Task: estimate the ωB97M-V/SMD//B3LYP-D4 result for the aqueous cleavage of the Si-N bond of Si(CH3)2(NH2)-NHSiH3 (a cluster model of SiCN) by H3PO4 with H3O⁺ (3 further explicit waters, etchant at 1 mol/L, its parts already together, associative path) (remark: this method missed its lab check).
Answer: free energy of the pre-reaction complex with respect to the isolated reactants at 25 °C -38.2 kJ mol⁻¹, ΔG of the first intermediate (adduct) vs. separated reactants at 25 °C -33.9 kJ mol⁻¹, ΔG‡(TS2, H transfer) measured from the separated reactants at 25 °C -23.4 kJ mol⁻¹, Gibbs free energy of the second intermediate (adduct) relative to the separated reactants at 25 °C -60.4 kJ mol⁻¹, free energy of the third transition state (Si-N bond breaking) with respect to the isolated reactants at 25 °C -53.8 kJ mol⁻¹ and Gibbs free energy change from the separated reactants to the product complex at 25 °C -83.4 kJ mol⁻¹

Task: estimate the PBE0-D3(BJ)/SMD//B3LYP-D4 result for the aqueous cleavage of the W-O bond of WO2(OH)-OWO2OH (a cluster model of WO3) by F⁻ (4 further explicit waters, etchant at 1 mol/L, a path on which the metal first binds the new group) (remark: this method missed its lab check; includes the metal's uptake of water; the metal may hold too few waters; forms with a further bridge, which can be much lower, were left out).
Answer: free energy of the pre-reaction complex with respect to the isolated reactants at 25 °C -43.9 kJ mol⁻¹, activation free energy ΔG‡ from the isolated reactants to TS1 at 25 °C (H transfer with formation of the W-F bond) -38.8 kJ mol⁻¹, relative Gibbs energy of intermediate 1 (bond intact, new group other than H2O on the metal center, 25 °C, separated reactants = 0) -74.3 kJ mol⁻¹, ΔG‡(TS2, H transfer) measured from the separated reactants at 25 °C -48.7 kJ mol⁻¹, relative free energy of the bond-intact second intermediate bearing a new non-aqua ligand on the metal (25 °C, sum of isolated reactants set to zero) -50.8 kJ mol⁻¹ and free energy of the third transition state (W-O bond breaking) with respect to the isolated reactants at 25 °C -39.2 kJ mol⁻¹

Task: estimate the LC-ωPBE-D3(BJ)/SMD//B3LYP-D4 result for the aqueous cleavage of the Si-O bond of Si(OSiH3)(OH)2-OSiH3 (a cluster model of SiO2) by OH⁻ (4 further explicit waters, etchant at 1 mol/L, associative path) (remark: this method missed its lab check).
Answer: free energy of the pre-reaction complex with respect to the isolated reactants at 25 °C -20.5 kJ mol⁻¹, activation free energy ΔG‡ from the isolated reactants to TS1 at 25 °C (H transfer with formation of the Si-O bond) 49.4 kJ mol⁻¹, ΔG_IM relative to the sum of the isolated reactants (adduct intermediate, T = 25 °C) 4.2 kJ mol⁻¹, ΔG_TS2 relative to the free reactants (Si-O breaking, T = 25 °C) 30.5 kJ mol⁻¹ and Gibbs free energy change from the separated reactants to the product complex at 25 °C -10.9 kJ mol⁻¹

Task: estimate the LC-ωPBE-D3(BJ)/SMD//B3LYP-D4 result for Si(SiH3)3-Br + HF2⁻ (Si-Br cleavage in water, cluster model of halogen-etched Si) (with 4 extra explicit water molecules and 1 M etchant, via an associative route) (remark: this method missed its lab check).
Answer: free energy of the pre-reaction complex with respect to the isolated reactants at 25 °C 23.3 kJ mol⁻¹, ΔG_IM relative to the sum of the isolated reactants (adduct intermediate, T = 25 °C) -10.7 kJ mol⁻¹ and Gibbs free energy change from the separated reactants to the product complex at 25 °C -28.7 kJ mol⁻¹

Task: estimate the ωB97M-V/C-PCM//B3LYP-D4 result for H3PO4-induced splitting of Si(OSiH3)3-OSiH3 (SiO2 model cluster) at its Si–O bond with H3O⁺ as co-reactant under aqueous conditions (3 more waters included explicitly, 1 mol dm⁻³ etchant with its components already associated, proceeds associatively) (remark: this method missed its lab check).
Answer: free energy of the pre-reaction complex with respect to the isolated reactants at 25 °C 50.0 kJ mol⁻¹, ΔG(separated reactants → TS1) for Si-O formation with 2 H transfers at 25 °C 84.2 kJ mol⁻¹, ΔG_IM relative to the sum of the isolated reactants (adduct intermediate, T = 25 °C) 68.8 kJ mol⁻¹, ΔG_TS2 relative to the free reactants (Si-O breaking, T = 25 °C) 92.4 kJ mol⁻¹ and Gibbs free energy change from the separated reactants to the product complex at 25 °C 54.4 kJ mol⁻¹

Task: estimate the PBE0-D3(BJ)/SMD//B3LYP-D4 result for the wet-etch step in which aqueous OH⁻ and N(CH3)4⁺ together break the Si-Ge bond of the SiGe model SiH2(OH)-GeH3 (3 more waters included explicitly, 1 mol dm⁻³ etchant with its components already associated, proceeds associatively) (remark: this method missed its lab check).
Answer: free energy of the pre-reaction complex with respect to the isolated reactants at 25 °C -24.5 kJ mol⁻¹, activation free energy ΔG‡ from the isolated reactants to TS1 at 25 °C (H transfer with formation of the Si-O bond) 27.2 kJ mol⁻¹, ΔG of the first intermediate (adduct) vs. separated reactants at 25 °C 1.1 kJ mol⁻¹, ΔG_TS2 relative to the free reactants (Si-Ge breaking, T = 25 °C) 3.3 kJ mol⁻¹, Gibbs free energy of the second intermediate (bond cleaved, new group on the central atom) relative to the separated reactants at 25 °C -35.9 kJ mol⁻¹ and G(TS3, H transfer) − G(isolated reactants) at 25 °C -23.0 kJ mol⁻¹

Q: What does DLPNO-CCSD(T)/CBS//B3LYP-D4 plus ωB97M-V/SMD solvation give for the aqueous cleavage of the Si-O bond of Si(OH)3-OH by water (4 further explicit waters, in pure water, associative path) (remark: this method missed its lab check)?
A: The free energy of the pre-reaction complex with respect to the isolated reactants at 25 °C is 14.7 kJ mol⁻¹, the ΔG of the first intermediate (adduct) vs. separated reactants at 25 °C is 97.0 kJ mol⁻¹, the Gibbs free energy of the second intermediate (adduct) relative to the separated reactants at 25 °C is 61.4 kJ mol⁻¹, the free energy of the third transition state (Si-O bond breaking) with respect to the isolated reactants at 25 °C is 63.9 kJ mol⁻¹ and the Gibbs free energy change from the separated reactants to the product complex at 25 °C is 14.6 kJ mol⁻¹.

Q: What does ωB97M-V/C-PCM//B3LYP-D4 give for the Ge–N hydrolysis step in wet etching of surface-oxidized germanium nitride by aqueous acid (H3O⁺ on the GeF3-NH2 cluster) (with 3 extra explicit water molecules and 1 M etchant, via an associative route) (remark: this method missed its lab check)?
A: The free energy of the pre-reaction complex with respect to the isolated reactants at 25 °C is 42.0 kJ mol⁻¹, the Gibbs energy of activation Δ‡G for TS1 measured from the isolated reactants (formation of the Ge-O bond, 25 °C) is 40.6 kJ mol⁻¹, the ΔG of the first intermediate (adduct) vs. separated reactants at 25 °C is 25.7 kJ mol⁻¹, the Gibbs free energy of the second intermediate (adduct) relative to the separated reactants at 25 °C is -21.0 kJ mol⁻¹, the relative Gibbs energy of the third transition state (Ge-O bond formation, 25 °C, separated reactants = 0) is -11.6 kJ mol⁻¹ and the ΔG(INT3, adduct) vs. separated reactants at 25 °C is -67.9 kJ mol⁻¹.

Task: estimate the r2SCAN-D4/SMD//B3LYP-D4 result for the H3O⁺-promoted hydrolysis of the Si–N bond of the Si3N4 model cluster Si(NH2)3-NH2 in water (etchant at 1 mol/L, no additional explicit waters, associative path) (remark: this method missed its lab check; with so few waters the separated reactants lie too high, so the etchant seems too reactive).
Answer: free energy of the pre-reaction complex with respect to the isolated reactants at 25 °C -101.2 kJ mol⁻¹, activation free energy ΔG‡ from the isolated reactants to TS1 at 25 °C (H transfer with formation of the Si-O bond) -47.3 kJ mol⁻¹, ΔG_IM relative to the sum of the isolated reactants (adduct intermediate, T = 25 °C) -166.9 kJ mol⁻¹, ΔG_TS2 relative to the free reactants (Si-N breaking, T = 25 °C) -128.9 kJ mol⁻¹ and Gibbs free energy change from the separated reactants to the product complex at 25 °C -157.8 kJ mol⁻¹

Q: What does r2SCAN-D4/SMD//B3LYP-D4 give for the breaking of the Si-O bond in Si(OH)F2-OH with HF2⁻ as the aqueous etching species (with 3 extra explicit water molecules and 1 M etchant, via an associative route) (remark: this method missed its lab check)?
A: The free energy of the pre-reaction complex with respect to the isolated reactants at 25 °C is -8.7 kJ mol⁻¹, the G_rel of the 2nd TS (2 H transfers, T = 25 °C, zero at isolated reactants) is 7.2 kJ mol⁻¹, the Gibbs free energy of the second intermediate (adduct) relative to the separated reactants at 25 °C is 1.3 kJ mol⁻¹ and the ΔG(INT3, adduct) vs. separated reactants at 25 °C is 1.6 kJ mol⁻¹.

Task: estimate the DLPNO-CCSD(T)/CBS//B3LYP-D4 plus ωB97M-V/SMD solvation result for the wet-etch reaction in which HF in water breaks the Si-Si bond of silicon modeled as a Si(OH)3-SiH2F cluster (with 3 extra explicit water molecules and 1 M etchant, via an associative route) (remark: this method missed its lab check).
Answer: free energy of the pre-reaction complex with respect to the isolated reactants at 25 °C 24.6 kJ mol⁻¹, ΔG(separated reactants → TS1) for Si-F formation with 2 H transfers at 25 °C 54.0 kJ mol⁻¹, ΔG of the first intermediate (adduct) vs. separated reactants at 25 °C 37.9 kJ mol⁻¹, G_rel of the second TS (Si–Si bond rupture, 25 °C, zero at the isolated reactants) 88.5 kJ mol⁻¹, Gibbs free energy of the second intermediate (bond cleaved, new group on the central atom) relative to the separated reactants at 25 °C 61.7 kJ mol⁻¹ and relative free energy of TS3 (3 H transfers, 25 °C, isolated reactants = 0) 62.9 kJ mol⁻¹

Task: estimate the ωB97M-V/SMD//B3LYP-D4 result for the aqueous cleavage of the Si-Ge bond of Si(GeH3)(OH)2-GeH3 (a cluster model of SiGe) by F⁻ (no further explicit waters, etchant at 1 mol/L, associative path) (remark: this method missed its lab check; with so few waters the separated reactants lie too high, so the etchant seems too reactive).
Answer: free energy of the pre-reaction complex with respect to the isolated reactants at 25 °C -38.2 kJ mol⁻¹, Gibbs energy of activation Δ‡G for TS1 measured from the isolated reactants (formation of the Si-F bond, 25 °C) -20.7 kJ mol⁻¹, ΔG of the first intermediate (adduct) vs. separated reactants at 25 °C -57.9 kJ mol⁻¹, Gibbs free energy of the second intermediate (bond cleaved, new group on the central atom) relative to the separated reactants at 25 °C -74.8 kJ mol⁻¹, G(TS3, H transfer) − G(isolated reactants) at 25 °C -58.1 kJ mol⁻¹ and Gibbs free energy change from the separated reactants to the product complex at 25 °C -128.8 kJ mol⁻¹

Q: What does r2SCAN-D4/SMD//B3LYP-D4 give for the aqueous cleavage of the Ge-O bond of Ge(OH)3-OSiH3 (a cluster model of SiGe's oxide) by HF2⁻ (no further explicit waters, etchant at 1 mol/L, associative path) (remark: this method missed its lab check; with so few waters the separated reactants lie too high, so the etchant seems too reactive)?
A: The free energy of the pre-reaction complex with respect to the isolated reactants at 25 °C is -10.9 kJ mol⁻¹, the Gibbs energy of activation Δ‡G for TS1 measured from the isolated reactants (formation of the Ge-F bond, 25 °C) is -4.5 kJ mol⁻¹, the ΔG_IM relative to the sum of the isolated reactants (adduct intermediate, T = 25 °C) is -14.0 kJ mol⁻¹, the Gibbs free energy of TS2 (Ge–O bond cleavage with H transfer) relative to the separated reactants at 25 °C is 13.4 kJ mol⁻¹ and the Gibbs free energy change from the separated reactants to the product complex at 25 °C is -34.3 kJ mol⁻¹.

Task: estimate the r2SCAN-D4/SMD//B3LYP-D4 result for Si–Si bond rupture in aqueous medium with HF2⁻ as the etching species (silicon represented by the cluster Si(OH)3–SiF3) (with 3 extra explicit water molecules and 1 M etchant, via an associative route) (remark: this method missed its lab check).
Answer: free energy of the pre-reaction complex with respect to the isolated reactants at 25 °C -2.9 kJ mol⁻¹, Gibbs energy of activation Δ‡G for TS1 measured from the isolated reactants (formation of the Si-F bond, 25 °C) 25.5 kJ mol⁻¹, ΔG of the first intermediate (adduct) vs. separated reactants at 25 °C -5.8 kJ mol⁻¹, G_rel of the second TS (Si–Si bond rupture, 25 °C, zero at the isolated reactants) 16.3 kJ mol⁻¹, Gibbs free energy of the second intermediate (bond cleaved, new group on the central atom) relative to the separated reactants at 25 °C -10.6 kJ mol⁻¹ and Gibbs free energy of the third transition state (Si–O bond formation with 2 H transfers) relative to the separated reactants at 25 °C -18.3 kJ mol⁻¹

Task: estimate the DLPNO-CCSD(T)/CBS//B3LYP-D4 plus ωB97M-V/SMD solvation result for Ge–Si bond scission in GeH2(OH)-SiH3, a molecular model of SiGe, via acidic hydrolysis with H3O⁺ in water (1 M etchant, +3 explicit H2O, direct reaction, no adduct formed) (remark: this method missed its lab check; probably too high, as the hydronium must stay beside the bond).
Answer: free energy of the pre-reaction complex with respect to the isolated reactants at 25 °C 20.3 kJ mol⁻¹, relative Gibbs energy of the TS at 25 °C (Ge-O formation, Ge-Si cleavage and 4 H transfers, separated reactants = 0) 216.5 kJ mol⁻¹ and Gibbs free energy change from the separated reactants to the product complex at 25 °C 8.2 kJ mol⁻¹

Task: estimate the ωB97M-V/C-PCM//B3LYP-D4 result for the Zr–N hydrolysis step in wet etching of surface-oxidized zirconium nitride by pure water (ZrF3-NH2 cluster) (model with 3 extra explicit waters, bond hydrolysis in pure water) (remark: this method missed its lab check; includes the metal's uptake of water; the metal may hold too few waters).
Answer: free energy of the pre-reaction complex with respect to the isolated reactants at 25 °C -176.9 kJ mol⁻¹, G(TS) − ΣG(isolated reactants) for Zr–N bond cleavage at 25 °C -127.5 kJ mol⁻¹ and Gibbs free energy change from the separated reactants to the product complex at 25 °C -177.1 kJ mol⁻¹

Q: What does LC-ωPBE-D3(BJ)/SMD//B3LYP-D4 give for the aqueous reaction of H3PO4 with GeF3-NHGe(OH)3 (a model cluster for the oxidised surface of germanium nitride) that breaks the Ge–N bond (with 3 extra explicit water molecules and 1 M etchant, via an associative route) (remark: this method missed its lab check)?
A: The free energy of the pre-reaction complex with respect to the isolated reactants at 25 °C is 22.0 kJ mol⁻¹, the ΔG of the first intermediate (adduct) vs. separated reactants at 25 °C is -33.0 kJ mol⁻¹, the ΔG‡(TS2, H transfer) measured from the separated reactants at 25 °C is -8.0 kJ mol⁻¹, the Gibbs free energy of the second intermediate (adduct) relative to the separated reactants at 25 °C is -15.0 kJ mol⁻¹, the ΔG(INT3, adduct) vs. separated reactants at 25 °C is -69.3 kJ mol⁻¹ and the relative Gibbs energy of TS4 (hydrogen transfer, 25 °C, separated reactants taken as zero) is -69.0 kJ mol⁻¹.

Task: estimate the r2SCAN-D4/SMD//B3LYP-D4 result for the aqueous cleavage of the Ge-O bond of GeH3-OH by OH⁻ (3 further explicit waters, etchant at 1 mol/L, associative path) (remark: this method missed its lab check).
Answer: free energy of the pre-reaction complex with respect to the isolated reactants at 25 °C 6.3 kJ mol⁻¹, activation free energy ΔG‡ from the isolated reactants to TS1 at 25 °C (H transfer with formation of the Ge-O bond) 32.6 kJ mol⁻¹, ΔG_IM relative to the sum of the isolated reactants (adduct intermediate, T = 25 °C) 28.3 kJ mol⁻¹, Gibbs free energy of TS2 (Ge–O bond cleavage with H transfer) relative to the separated reactants at 25 °C 31.9 kJ mol⁻¹ and Gibbs free energy change from the separated reactants to the product complex at 25 °C 4.9 kJ mol⁻¹

Task: estimate the ωB97M-V/SMD//B3LYP-D4 result for Si-Ge bond oxidation by H2O2 + HCl in water (SiGe, cluster model Si(GeH3)3-GeH3) (microsolvated by 3 additional waters, 1 M etchant with its components preassociated, oxidation in a single step) (remark: this method missed its lab check).
Answer: free energy of the pre-reaction complex with respect to the isolated reactants at 25 °C 28.8 kJ mol⁻¹ and Gibbs free energy change from the separated reactants to the product complex at 25 °C -387.1 kJ mol⁻¹

Q: What does DLPNO-CCSD(T)/CBS//B3LYP-D4 plus ωB97M-V/SMD solvation give for SiF3-OSiH3 + NH2OH(aq) (Si–O cleavage, attack via the etchant's O, SiO2 cluster model) (with 3 extra explicit water molecules and 1 M etchant, via an associative route) (remark: this method missed its lab check)?
A: The free energy of the pre-reaction complex with respect to the isolated reactants at 25 °C is 28.2 kJ mol⁻¹, the Gibbs energy of activation Δ‡G for TS1 measured from the isolated reactants (formation of the Si-O bond, 25 °C) is 32.7 kJ mol⁻¹, the ΔG of the first intermediate (adduct) vs. separated reactants at 25 °C is 27.1 kJ mol⁻¹, the ΔG‡(TS2, H transfer) measured from the separated reactants at 25 °C is 38.6 kJ mol⁻¹, the Gibbs free energy of the second intermediate (adduct) relative to the separated reactants at 25 °C is -12.0 kJ mol⁻¹ and the relative Gibbs energy of the third transition state (Si-O bond formation, 25 °C, separated reactants = 0) is 6.4 kJ mol⁻¹.

Task: estimate the ωB97M-V/SMD//B3LYP-D4 result for Sn–O bond scission in Sn(OH)3-OSn(OH)3, a molecular model of SnO2, via acidic hydrolysis with H3O⁺ in water (hydrolysis reaction, 3 additional explicit waters, etchant concentration 1 mol/L) (remark: this method missed its lab check; includes the metal's uptake of water; the metal may hold too few waters; forms with a further bridge, which can be much lower, were left out).
Answer: free energy of the pre-reaction complex with respect to the isolated reactants at 25 °C -92.4 kJ mol⁻¹ and G(TS) − ΣG(isolated reactants) for Sn–O bond cleavage at 25 °C -43.6 kJ mol⁻¹

Q: What does LC-ωPBE-D3(BJ)/SMD//B3LYP-D4 give for the aqueous cleavage of the Si-H bond of Si-H on the dimer of a nine-atom cage cut from Si(100) and capped with H (a cluster model of silicon) by HF2⁻ with NH4⁺ (3 more waters included explicitly, 1 mol dm⁻³ etchant with its components already associated, proceeds associatively) (remark: this method missed its lab check)?
A: The free energy of the pre-reaction complex with respect to the isolated reactants at 25 °C is 24.6 kJ mol⁻¹, the ΔG_IM relative to the sum of the isolated reactants (adduct intermediate, T = 25 °C) is 69.5 kJ mol⁻¹, the Gibbs free energy of TS2 (Si–H bond cleavage with H transfer) relative to the separated reactants at 25 °C is 125.9 kJ mol⁻¹ and the Gibbs free energy change from the separated reactants to the product complex at 25 °C is -0.6 kJ mol⁻¹.

Task: estimate the ωB97M-V/SMD//B3LYP-D4 result for Zn–Te bond cleavage in Zn(OH)(H2O)2-TeH (a cluster model of ZnTe) by HBr in aqueous solution (route starting with metal binding of the new group, in 1 M pre-associated etchant with 3 extra explicit solvent waters) (remark: this method missed its lab check; includes the metal's uptake of water; the metal may hold too few waters).
Answer: free energy of the pre-reaction complex with respect to the isolated reactants at 25 °C -59.1 kJ mol⁻¹, Gibbs energy of activation Δ‡G for TS1 measured from the isolated reactants (formation of the Zn-Br bond, 25 °C) -48.0 kJ mol⁻¹, free energy at 25 °C of the intermediate with the bond unbroken and a new non-aqua ligand on the metal centre, relative to the isolated reactants -76.5 kJ mol⁻¹, ΔG_TS2 relative to the free reactants (Zn-Te breaking, T = 25 °C) -32.4 kJ mol⁻¹ and Gibbs free energy change from the separated reactants to the product complex at 25 °C -42.8 kJ mol⁻¹

Q: What does PBE0-D3(BJ)/SMD//B3LYP-D4 give for the aqueous cleavage of the Hf-O bond of Hf(OH)3-OHf(OH)3 (a cluster model of HfO2) by F⁻ (6 further explicit waters, etchant at 1 mol/L, a path on which the metal first binds the new group) (remark: this method missed its lab check; includes the metal's uptake of water; the metal may hold too few waters; forms with a further bridge, which can be much lower, were left out)?
A: The free energy of the pre-reaction complex with respect to the isolated reactants at 25 °C is -91.9 kJ mol⁻¹, the Gibbs energy of activation Δ‡G for TS1 measured from the isolated reactants (formation of the Hf-F bond, 25 °C) is -60.3 kJ mol⁻¹, the free energy at 25 °C of the intermediate with the bond unbroken and a new non-aqua ligand on the metal centre, relative to the isolated reactants is -119.7 kJ mol⁻¹, the ΔG_TS2 relative to the free reactants (Hf-O breaking, T = 25 °C) is -69.0 kJ mol⁻¹ and the Gibbs free energy change from the separated reactants to the product complex at 25 °C is -108.8 kJ mol⁻¹.